Computed values

| Formula | Space group | Case | Functional | Result | experiment |
|---|---|---|---|---|---|
| Pd₅Se(010) surface | #12 | 10.8 Å slab | r2SCAN meta-GGA | calculated energy gap 0.00 eV | - |
| 14H-lead diiodide | #156 | - | rVV10 | formation enthalpy -0.99 eV/atom | PbI2 (CdI2 type, P-3m1): formation enthalpy -41.85 kcal/mol (298 K) |
| Ti3FeS6 | P-31c | neutral Fe interstitial, 40-atom cell, from the pure elements | DFT (PBEsol) | E_form 0.09 eV | - |
| MgAuBiTe₃ | #11 | - | SevenNet-0 (machine-learned potential) | bulk modulus B0 26 GPa | - |